Computed values

| compound | space group | case | method | remark | result |
|---|---|---|---|---|---|
| Os1 P4 Si2 | P2₁ | (1 0 0) facet | r2SCAN | may be polar | surface energy σ 1.37 J m-2 |
| Au1 S2 Y4 | Cmcm | neutral Va_S center | r2SCAN | - | M_tot(with vacancy) − M_tot(pristine) 0.00 Bohr magnetons |
| Sr5In4 | Pnma | - | r2SCAN | - | elastic shear modulus 11 GPa; E-modulus 27 GPa |
| HgZn38PtTe40 | Pm | - | r2SCAN+rVV10 | - | ΔEf -0.50 eV atom⁻¹ |
| ThSn2O4 | I4/mmm | - | r2SCAN | - | ρ 7.50 g/cm^3; E_hull (compound itself excluded from the hull) 72 meV/atom; cohesive energy 5.93 eV atom⁻¹ |
| Hf9Si8N16 | P31m | - | r2SCAN | - | elastic shear modulus 90 GPa; E-modulus 231 GPa |
| N36 Rb1 Si18 V3 W6 | P6̄m2 | - | r2SCAN | - | magnetic moment per atom 0.00 Bohr magnetons per atom |
| Bi22 Cu8 Gd1 O48 Y1 | C2 | - | r2SCAN+U | - | K0 61 GPa |
| S5 Se1 W3 | Cc | - | HSE06 | - | calculated direct gap Eg^dir 1.68 eV |
| YNi4Ru | Cmmm | (041) surface | r2SCAN | - | surface energy σ 2.12 J m-2 |
| La2 Np1 O6 | Fddd | nonmagnetic calculation | r2SCAN | - | ΔEf -3.44 eV atom⁻¹ |
| Al7 Ga2 Mn8 Sn1 | P4/nmm | - | r2SCAN | - | ρ 5.45 g/cm^3; E_hull (compound itself excluded from the hull) 28 meV/atom; cohesive energy 3.58 eV atom⁻¹; DOS at EF 0.37 per eV per atom |